DFT results

When the a fault with a vector of about [0.44 -0.38 0.5], which began as the Al-rich antiphase boundary on (2 1 0) with displacement vector 1/2[1 -1 1] in CsCl-type OsAl is calculated with PBEsol + Landauer transport (remark: the same calculation in r2SCAN missed its lab check on pure metals' clean boundaries; it slid to another displacement vector as it relaxed), the area-normalized resistance is 1.95 fΩ m², the mean electron reflectance is 72.4 % and the Landauer G/A is 0.3707 ×10¹⁵ S/m².
When the surface reaction BN_ad → B_ad + N_ad on the mixed Ru–Si termination of RuSi(110) (structure type CsCl) is calculated with r2SCAN+rVV10//rev-vdW-DF2 (remark: not checked against measurements; the surface itself rearranges), the reaction energy at infinite separation of the adsorbed species is 0.79 eV.
When dissociative electron attachment to gas-phase SeOF2 yielding SeF2⁻ + O is calculated with r2SCAN-D4//ωB97X-D3(BJ) (remark: not checked against measurements), the thermodynamic threshold energy at 0 K is 2.53 eV.
We ran HSE06+D3(BJ)//r2SCAN+rVV10 on Rh_4 on β-Si3N4(10-10) (4.5 NH2 nm⁻² and 4.5 NH nm⁻²) (best structure from the search, no reaction with the substrate) (remark: the same calculation in r2SCAN+rVV10 missed its lab check; an atom lies within the surface; may include a change of the surface itself) and found that its Eb/n relative to isolated adatoms (positive = attractive) is 0.90 eV.